First-principles data

At the HLE16 level, the (110) surface plane of thortveitite-type Co2As2O7 (14.9 Å film) shows a maximum site-projected spin moment of 2.653 μB.
At the GAM level, alpha-V2Cu3O8 (remark: doubtful: the moment doesn't fit the electron count, so bands are partly filled on this k-mesh) shows a maximum site-projected spin moment of 0.502 μB.
At the sX-LDA level, Cr4BiSe8 (space group R-3m) shows a maximum site-projected spin moment of 3.645 μB.
According to hybrid DFT (HSE06), BaScV2O8 (space group P-3m1) has a maximum site-projected spin moment of 0.184 μB.
According to PBEsol+SOC, the (010) surface of MnAlSi (space group Pnma) (4.5 Å film) (remark: doubtful) has a maximum site-projected spin moment of 2.759 μB and a magnitude of the largest atomic orbital magnetic moment of 0.024 μB.
According to PBEsol+D3(BJ)+U, In5Cu10B5AsS19 (space group P1) has a maximum site-projected spin moment of 0.183 μB.
According to HISS, the (010) surface plane of α-V2Cu2O7 (10.2 Å film) (remark: not the ground state) has a maximum site-projected spin moment of 0.804 μB.
At the DFT (PBEsol) level, the (110) surface plane of In4RhSc5 (space group P4/mmm) (8.9 Å film) shows a maximum site-projected spin moment of 0.001 μB.
At the r²SCAN+rVV10 level, MoZnF6 (space group C2/m) shows a maximum site-projected spin moment of 1.255 μB.
At the DFT (PBEsol) level, Ge replacing O in wurtzite BeO (1 in 24) (remark: doubtful: two programs disagree under PBEsol) shows a maximum site-projected spin moment of 0.726 μB.
At the HISS level, the (0001) surface plane of CmCl3 (space group P63/m) (8.2 Å film) shows a maximum site-projected spin moment of 6.800 μB.
According to r²SCAN+rVV10, the (010) surface plane of NiMnLa2O6 (space group P21/c) (8.1 Å film) has a maximum site-projected spin moment of 2.728 μB.
According to hybrid DFT (HSE06), NbTaGd2O8 (space group P2) has a maximum site-projected spin moment of 6.843 μB.
According to TM, KNiRhCl6 (space group P312) has a maximum site-projected spin moment of 1.539 μB.
At the DFT (r2SCAN) level, Re replacing Ti in ilmenite-type TiNiO3 (1 in 8) (remark: not the ground state) shows a maximum site-projected spin moment of 1.628 μB.
At the rVV10 level, CrAgP2S6 (space group P2/c) (remark: not the ground state) shows a maximum site-projected spin moment of 2.759 μB.
According to r²SCAN+D4, a neutral vacancy on the Ac sublattice in a sheet of Ac2SiBr2 (35-atom cell) has a maximum site-projected spin moment of 0.255 μB.
At the DFT (r2SCAN) level, FeBi2TiO6 (space group R3) shows a maximum site-projected spin moment of 3.496 μB.
According to rVV10, vanadium replacing Ta (site 1 of 2) in MoWTa2S8 (space group P3m1) (1 in 6) has a maximum site-projected spin moment of 1.100 μB.
At the DFT (PBEsol) level, a (010) film of Fe2C (about 10 Å thick, with Mn for the outermost Fe) (remark: doubtful: differences from other cells or methods may come from unequal k-meshes, smearings or other settings) shows a maximum site-projected spin moment of 3.254 μB.
According to r²SCAN+rVV10, Na3CrO4 (space group I-42m) has a maximum site-projected spin moment of 0.826 μB.
At the DFT (r2SCAN) level, a two-dimensional structure of VSe2 shows a maximum site-projected spin moment of 1.124 μB.
According to rVV10, O replacing N in VNCl4 (space group P-1) (1 in 6) (remark: doubtful: differences from other cells or methods may come from unequal k-meshes, smearings or other settings) has a maximum site-projected spin moment of 0.750 μB.
At the hybrid DFT (HSE06) level, GaMn3N (space group R-3m) shows a maximum site-projected spin moment of 2.973 μB. Measurements on GaMn3N (cubic, Pm-3m) find an ordered moment of 2.34 μB (for Mn, 4.2 K).
According to PBEsol+U, Mn3Cr3O8 (space group C2/m) (remark: not the ground state) has a maximum site-projected spin moment of 4.627 μB.
At the r²SCAN+rVV10 level, Mn replacing Ti (site 4 of 4) in Al9NiRu2Ti4 (space group P4mm) (1 in 8) shows a maximum site-projected spin moment of 3.462 μB.
At the DFT (PBEsol) level, CoMg2As2O8 (space group P-1) shows a maximum site-projected spin moment of 2.553 μB.
At the HISS level, MnNaRb2F6 (space group I4/mmm) shows a maximum site-projected spin moment of 3.487 μB.
At the DFT (PBEsol) level, a neutral Rb vacancy in Rb2TiBr6 (space group Fm-3m) (36-atom cell) shows a maximum site-projected spin moment of 0.036 μB.
According to r²SCAN+rVV10, CoCrTe2Br2 (space group P-1) has a maximum site-projected spin moment of 3.284 μB.
According to HISS, the (100) surface of Sr2CoPtO6 (space group I4/m) (5.2 Å film) has a maximum site-projected spin moment of 2.322 μB.
According to DFT (r2SCAN), the (11-20) surface plane of TiCrSiN (space group R3m) (7.2 Å film) (remark: doubtful) has a maximum site-projected spin moment of 2.795 μB.